DFT results

Q: What does CCSD(T)//ωB97X-D3(BJ) give for the gas-phase dissociative electron attachment e⁻ + GaMe2(OMe) → GaMe2 + OCH3⁻ (remark: not checked against measurements)?
A: The thermochemical onset at 0 K is 2.68 eV.

Q: What does r²SCAN ΔSCF on r²SCAN+rVV10 geometries give for a Cl atom (no bond to the surface; accepting 5 H bonds from N) of reacted HCl (split into Cl (with no bond to the surface) and H (on N)) on Si₃N₄(0001) (β phase, NH₂: 6.0 nm⁻², NH: 6.0 nm⁻²) (areal coverage of 0.67 per square nanometer) (remark: its lab check passed, but had no case like this; other products may be lower)?
A: The BE(Cl 2p3/2) relative to E_vac of the surface prior to adsorption (single-line experimental calibration) is 201.35 eV.

Q: What does PBE0-D3(BJ)//ωB97X-D3(BJ) give for gaseous Cu(OMe)2⁺ (triplet, cation of: dimethoxocopper) (remark: the singlet is spin-contaminated, so the true gap is probably about twice this; a ground state's spin is unsure)?
A: The singlet–triplet splitting ΔEST (singlet minus triplet, no ZPE) is 0.05 eV.

Q: What does CCSD(T)//ωB97X-D3(BJ) give for the reaction SiF₂(NH₂)₂(g) → SiF₂(NH₂)(g) + NH₂(g) (remark: not checked against measurements)?
A: The 0 K bond dissociation energy is 5.06 eV.